{"formula": "OH-terminated α-cristobalite SiO2(101) with 4.9 single Si-OH groups per nm²", "case": "band of the Hf-O stretch of OH bonded to Hf and In (one mode per cell) at the reacting site after the step Hf-O-H* + InMe3 → Hf-O-InMe2* + CH4 (earlier: HfCl4 binds at O-H and loses Cl as HCl, then H2O replaces the grafted group's Cl with OH, releasing HCl (three times)), 1.6 nm² cell", "xc": "rev-vdW-DF2", "remark": "not checked against measurements; the product may have lower forms", "IR band intensity per simulation cell (electric field along the surface normal) [km/mol]": 37}
{"formula": "adsorbate-free Mo(110)", "case": "band of the C-C stretch of CH bonded to two C and Ru (mixed with the bend of CH bonded to two C and Ru; the higher in wavenumber of 2 such; 2 modes per cell) at the reacting site after the step RuCp2 → Ru(C5H5)* + C5H5*, 1.1 nm² cell", "xc": "PBEsol", "remark": "not checked against measurements; the product may have lower forms", "IR band intensity per simulation cell (electric field along the surface normal) [km/mol]": 0.2}
{"formula": "otherwise H-saturated Ge(110) surface", "case": "band of the symmetric B-H stretch of BH2 bonded to Ge (one mode per cell) at the reacting site after the step BH3(g) → BH2* + H* (at two bonded surface atoms (bare Ge and bare Ge)), 1.4 nm² cell", "xc": "rev-vdW-DF2", "remark": "not checked against measurements; the product may have lower forms", "IR band intensity per simulation cell (electric field along the surface normal) [km/mol]": 25}
{"formula": "bare Si(100), with buckled dimers (p(2×2))", "case": "band of the N-C stretch of CH2 bonded to C and N (mixed with the C-C stretch of CH3 bonded to C; the lower in wavenumber of 2 such; 2 modes per cell) at the reacting site after the step Hf(NEtMe)4 → Hf(NEtMe)3* + NEtMe*, 1.2 nm² cell", "xc": "PBEsol", "remark": "not checked against measurements; the product may have lower forms; rough, from few k-points", "IR intensity per cell summed over both in-plane directions [km/mol]": 99}
{"formula": "amorphous HfO2 with 6.7 OH/nm²", "case": "band of the bend of OH bonded to two Hf (mixed with the antisymmetric Hf-O stretch of O bonded to two Hf; the 4th highest in wavenumber of 6 such; 5 modes per cell) at the reacting site before the step O-H* + O-HfCl3* → (O)2HfCl2* + HCl (earlier: HfCl4 binds at O-H and loses Cl as HCl), 1.2 nm² cell", "xc": "PBEsol", "remark": "not checked against measurements; one small patch, and a learned potential made the glass", "IR band intensity per simulation cell (electric field along the surface normal) [km/mol]": 170}
{"formula": "otherwise H-covered 3C-SiC(001)-2×1", "case": "band of the Si-H stretch of SiH bonded to two C and Si (one mode per cell) beside the reacting site before the step C2H2(g) → C2H2* (at the two atoms of one dimer (bare Si and bare Si)), 1.5 nm² cell", "xc": "PBEsol", "remark": "not checked against measurements; rough, from few k-points", "IR intensity per cell summed over both in-plane directions [km/mol]": 48}
{"formula": "bare Ir(111)", "case": "band of the bend of CH bonded to two C and Ir (mixed with the C-C stretch of CH bonded to two C and Ir; bend of CH bonded to two C and Pt; the 4th highest in wavenumber of 6 such; one mode per cell) at the reacting site after the step Pt(MeCp)Me3 → Pt(MeCp)Me2* + Me*, 1.0 nm² cell", "xc": "r2SCAN+rVV10", "remark": "not checked against measurements; other bonds also changed, which the equation doesn't show; the product may have lower forms", "IR band intensity per simulation cell (electric field along the surface normal) [km/mol]": 0.0}
{"formula": "OH/NH-terminated β-Si3N4(0001) (6.0 OH nm⁻², 6.0 NH nm⁻²)", "case": "band of the antisymmetric Si-N stretch of NH bonded to two Si (mixed with the bend of OH bonded to Si; one mode per cell) at the reacting site after the step O-H* + HfCl4 → O-HfCl3* + HCl, 1.5 nm² cell", "xc": "rev-vdW-DF2", "remark": "not checked against measurements; the product may have lower forms", "IR band intensity per simulation cell (electric field along the surface normal) [km/mol]": 0.1}
{"formula": "Ru(0001) with a (2×2) O adlayer at quarter-monolayer coverage in hcp hollows", "case": "band of the antisymmetric Pt-C stretch of CH3 bonded to Pt (mixed with the skeletal bend at CH bonded to two C and Pt; 3 modes per cell) at the reacting site after the step Pt(MeCp)Me3 → C9H15Pt* + H* (Pt(MeCp)Me3 dissociates at a C-H bond of the ring's methyl), 1.0 nm² cell", "xc": "PBEsol", "remark": "not checked against measurements; the product may have lower forms", "IR band intensity per simulation cell (electric field along the surface normal) [km/mol]": 19}
{"formula": "clean α-Al2O3(0001) surface", "case": "band of the Mo-O stretch of O bonded to two Al and Mo (mixed with the Al-O stretch of O bonded to two Al and Mo; one mode per cell) at the reacting site after the step MoCl5 → MoCl4* + Cl*, 1.4 nm² cell", "xc": "PBEsol", "remark": "not checked against measurements; the product may have lower forms", "IR band intensity per simulation cell (electric field along the surface normal) [km/mol]": 93}
{"formula": "amorphous InGaZnO4 with 6.9 OH/nm²", "case": "band of the bend of OH bonded to two Zn (the higher in wavenumber of 2 such; one mode per cell) at the reacting site before the step O-H* + O-WF5* → (O)2WF4* + HF (earlier: WF6 binds at O-H and loses F as HF), 1.2 nm² cell", "xc": "PBEsol", "remark": "not checked against measurements; one small patch, and a learned potential made the glass", "IR band intensity per simulation cell (electric field along the surface normal) [km/mol]": 10}